First-principles data

Calculations on Ag interstitial at the perfect screw dislocation in Ge (germanium) (space group No. 227) (Burgers vector 1/2⟨110⟩, line along ⟨110⟩, core structure: glide set, reconstructed with a double period, one defect per 16.1 Å of line) with DFT-r2SCAN yield a nearest-neighbor distance of Ag at the dislocation core, charge state +1 of 2.57 Å, a Löwdin charge on Ag at the dislocation core in charge state +1 of 0.70 e, a distance from the dislocation core center to the most stable site, q = +1 of 0.8 Å and an excess Voronoi volume of its most stable site in the clean dislocation core, for charge state +1 of 5.4 %.